{"formula": "low-density amorphous InGaZnO4 (5.53 g/cm³)", "case": "O atom (bonded to 2 In and 1 Zn; to 3 In and 1 Zn without the defect; 3.60 Å from the defect) at interstitial H (charge -1; as a hydroxyl; nearest metals Zn at 2.3 Å, In at 2.6 Å, Zn at 2.9 Å, In at 2.9 Å and Ga at 2.9 Å)", "xc": "LAK on r2SCAN geometries", "remark": "such values missed their lab check; a learned potential made the glass; metals trap two of the electrons, and in HSE06 such forms are almost never as stable as charge +1", "C_Q (e²qQ/h) of ¹⁷O [MHz]": 3.90}